Calculated properties

Within HSE06, K2Sn2AsSb (P3m1) (+1% uniaxial strain along [1-100]) (remark: doubtful: the step to a band edge, which was taken from another method's bands, may not hold here) is found to have a calculated direct band gap of 0.516 eV. CdZnTe2 (P3m1) (-1.5% uniaxial strain along [11-20]) was studied in GLLB-SC, where its calculated direct band gap equals 1.409 eV. A 2D form of In8Te4Se3S (in-plane strain: +3%, biaxial) was studied in PBE, where its calculated direct band gap equals 1.006 eV. K2LuCuI6 (Fm-3m) was studied in PBE, where its calculated direct band gap equals 1.777 eV. Al3SbAs2O12 (No. 5) (fixed Al3As2PO12 cell) was studied in PBEsol, where its calculated direct band gap equals 3.214 eV. Within SCAN, a 2D form of TiPt2S2Se4 (uniaxial strain ε_xx = +1%, x ∥ shortest lattice vector) is found to have a calculated direct band gap of 1.031 eV. Within PBE0@PBE, Ga2O3 (Ia-3) (at 5 GPa) is found to have a calculated direct band gap of 4.879 eV. When Ga2O3 (β, C2/m) at ambient pressure is measured, the smallest direct gap is 4.9 eV (ARPES). ordered Si0.5Ge0.5 (No. 156) was studied in LDA, where its calculated direct band gap equals 0.740 eV. Within PBEsol, SnSi2O6 (No. 21) is found to have a calculated direct band gap of 3.303 eV. Within PW91, RbLaZr2O6 (Amm2) (+0.8% biaxial strain in the (001) plane) is found to have a calculated direct band gap of 3.489 eV. Within LDA, beta-quartz GeO2 (P6222) is found to have a calculated direct band gap of 2.901 eV. When GeO2 (rutile, P42/mnm) is measured, the band gap is 4.6 eV. Within HSE06@PBE, LaY3O6 (No. 146) (-1.5% biaxial strain in (0001), no Poisson relaxation) is found to have a calculated direct band gap of 6.489 eV. Bi3Se4Br (No. 12) (-1.6% [010] uniaxial strain) was studied in PBEsol, where its calculated direct band gap equals 1.029 eV. Within r²SCAN, ordered AlP0.25As0.75 (No. 160) (+3% biaxial strain in (0001), no Poisson relaxation) is found to have a calculated direct band gap of 2.067 eV. Within RPBE, a 2D form of WSeTe is found to have a calculated direct band gap of 1.279 eV. thallium arsenic selenide (Tl3AsSe3) (No. 160) was studied in HSE06@PBE, where its calculated direct band gap equals 1.215 eV. In experiments on Tl3AsSe3 (R3m), the band gap is 1.3 eV. Within HSE03, lutetium orthoniobate (LuNbO4) (No. 115) is found to have a calculated direct band gap of 3.133 eV. CuPt-ordered In0.5Ga0.5P (at 0.5 GPa) was studied in HSE06@PBE, where its calculated direct band gap equals 1.491 eV. Measurements on In0.5Ga0.5P (CuPt-ordered, R3m) at ambient pressure find a band gap of 1.85 eV (298 K, ordered alloy, smallest gap observed). Ga3As2Sb (No. 119) (fixed Al3As2Sb cell) was studied in r²SCAN, where its calculated direct band gap equals 0.361 eV. Within HSE03, SnHfO4 (No. 65) is found to have a calculated direct band gap of 3.498 eV. Within PBE0, B1 rubidium fluoride is found to have a calculated direct band gap of 8.562 eV. Measurements on it find a band gap of 10.3 eV (rock salt, mostly low-temperature values). Mg2TiSiO6 (No. 146) was studied in r²SCAN, where its calculated direct band gap equals 3.962 eV. Within LDA (VWN), indium(II) sulfide (InS) (No. 187) (fixed InSe cell) is found to have a calculated direct band gap of 0.146 eV. When unstrained InS (β, orthorhombic) is measured, the smallest direct gap is 2.58 eV. Within HSE06, ordered Sn0.1Si0.4Ge0.5 (No. 119) ((001) plane strained biaxially by +1.5%) is found to have a calculated direct band gap of 0.764 eV. Within PBE+D3(BJ), CeOSe (F-43m) (on the lattice of CeOS) is found to have a calculated direct band gap of 1.206 eV. Within LDA, zinc diselenide (ZnSe2) (No. 205) (fixed CdSe2 cell) is found to have a calculated direct band gap of 0.600 eV. Zr2GeSiO8 (No. 82) ((110) plane strained biaxially by +1.5%) was studied in PBE, where its calculated direct band gap equals 4.051 eV. In2Ga5P7 (No. 160) ([1-100] axis strained by +4.5%, remaining dimensions unchanged) was studied in PBEsol, where its calculated direct band gap equals 0.561 eV. rhombohedral perovskite lanthanum aluminium oxide ((11-20) plane strained biaxially by +1%) was studied in PBEsol, where its calculated direct band gap equals 3.623 eV. Experimentally, unstrained LaAlO3 (perovskite, R-3c) has a band gap of 5.6 eV. Within GW (G₀W₀@PBE), ordered Hf0.5Ti0.5O2 (No. 119) ((001) plane strained biaxially by +2.4%) is found to have a calculated direct band gap of 4.224 eV. Within PBE0@PBE, Ga2Al2P3As (No. 6) (+3.6% [100] uniaxial strain) is found to have a calculated direct band gap of 2.740 eV. WMoS3Se (No. 8) (+1.5% biaxial strain in (100), no Poisson relaxation) was studied in r²SCAN+rVV10, where its calculated direct band gap equals 1.560 eV.